First-principles data

rock-salt CoO [Fm-3m] / r²SCAN+U / crystal density 6.43 g/cm^3 / energy relative to the most stable decomposition products -86 meV per atom [expt.: density = 6.438 g/cm³ (rock salt, 299 K, X-ray density)]
KNiIn4 [Cmcm] / r2SCAN meta-GGA / crystal density 6.40 g/cm^3 / energy relative to the most stable decomposition products 93 meV per atom / E_coh 2.67 eV/atom / DOS at the Fermi level 0.42 per eV per atom
Th₄Co₄Ge₁₂H [Cm, #8], without spin polarization / r2SCAN meta-GGA / crystal density 9.20 g/cm^3 / E_coh 4.80 eV/atom / DOS at the Fermi level 0.243 per eV per atom
LaAl4 [I4/mmm] / r2SCAN meta-GGA / crystal density 3.87 g/cm^3 / energy relative to the most stable decomposition products 5 meV per atom / E_coh 4.04 eV/atom / DOS at the Fermi level 0.50 per eV per atom [expt.: density = 4.08 g/cm³ (tetragonal, X-ray density)]
AcIrGaSn₂ [Cmcm, #63] / r2SCAN meta-GGA / crystal density 10.03 g/cm^3 / energy relative to the most stable decomposition products 40 meV per atom / E_coh 4.67 eV/atom / DOS at the Fermi level 0.35 per eV per atom
CaPb₂I₆ [I-4m2, #119] / rev-vdW-DF2 / crystal density 4.73 g/cm^3 / energy relative to the most stable decomposition products 162 meV per atom
NaVMoO₆ [P2₁/m, #11] / r²SCAN+rVV10 / crystal density 3.86 g/cm^3 / energy relative to the most stable decomposition products -9 meV per atom / E_coh 5.59 eV/atom
Lu2NiSi [Amm2] / DFT (PBE) / crystal density 9.12 g/cm^3 / energy relative to the most stable decomposition products 26 meV per atom / E_coh 5.07 eV/atom / DOS at the Fermi level 0.82 per eV per atom
calcium wolframate (CaWO₄) [I4₁/a, #88] / r2SCAN meta-GGA / crystal density 6.14 g/cm^3 / energy relative to the most stable decomposition products -135 meV per atom / E_coh 6.44 eV/atom [expt.: density = 6.12 g/cm³ (scheelite, X-ray density)]
LaCoGe₃ [I4mm, #107] / r2SCAN meta-GGA / crystal density 7.43 g/cm^3 / energy relative to the most stable decomposition products -45 meV per atom / E_coh 4.63 eV/atom / DOS at the Fermi level 0.35 per eV per atom
AgAlP2S6 [C2] / rev-vdW-DF2 / crystal density 3.18 g/cm^3 / energy relative to the most stable decomposition products -15 meV per atom
AcSBr [Pnma, #62] / r²SCAN+rVV10 / crystal density 6.58 g/cm^3 / energy relative to the most stable decomposition products -29 meV per atom / E_coh 5.32 eV/atom